[WC] MgCd3ZnS3Se2 (P1), P1 order with 47% unlike pairs: hole mass (harmonic mean over directions) = 0.354 m_e
[HSE06+D3(BJ)] orthorhombic CI3F (Pnma, #62) (remark: doubtful): hole mass (harmonic mean over directions) = 1.151 m_e
[DFT-PBEsol] cubic Mg6TiS8 (Fm-3m, #225): hole mass (harmonic mean over directions) = 0.616 m_e, median energy of the optical transitions = 5.642 eV, shear modulus (Hill average) = 44.15 GPa, Young's modulus (Hill average) = 109.1 GPa, elastic constant C11 = 131.7 GPa
[DFT-HSE06] C5Cl3MnO5Sn (P21/c), +1% biaxial strain in the (001) plane (remark: doubtful): hole mass (harmonic mean over directions) = 6.408 m_e
[DFT-PBEsol] orthorhombic Mg5OSe4 (Immm, #71): hole mass (harmonic mean over directions) = 0.463 m_e
[DFT-r2SCAN] orthorhombic Cd3STe2 (Imm2, #44), on the lattice of Hg3STe2: hole mass (harmonic mean over directions) = 0.231 m_e
[r2SCAN+SOC] orthorhombic ordered In0.75Ga0.25P0.75Sb0.25 (Amm2, #38): hole mass (harmonic mean over directions) = 0.111 m_e
[DFT-PBEsol] RbBrCl2 (R-3m), -1% biaxial strain in the (0001) plane: hole mass (harmonic mean over directions) = 1.733 m_e, energy relative to the unstrained cell = 1.205 meV/atom, mean in-plane stress, positive in tension = -0.342 GPa
[rVV10] triclinic C7H5Br2NO2 (P-1, #2), +3% uniaxial strain along [001], other dimensions held: hole mass (harmonic mean over directions) = 3.122 m_e, energy relative to the unstrained cell = 0.598 meV/atom, uniaxial stress, positive in tension = 0.495 GPa
[DFT-r2SCAN] monoclinic ordered Ga0.125Al0.875P0.25As0.75 (Pm, #6): hole mass (harmonic mean over directions) = 0.279 m_e
[DFT-PBEsol] orthorhombic Cs3AuGe4 (Pmmn, #59), +2.4% biaxial strain in the (001) plane, other dimensions held (remark: doubtful): hole mass (harmonic mean over directions) = 0.346 m_e
[DFT-PBEsol] rhombohedral Li2CaPbCl6 (R3, #146), -1.5% uniaxial strain along [0001] (remark: doubtful): hole mass (harmonic mean over directions) = 2.435 m_e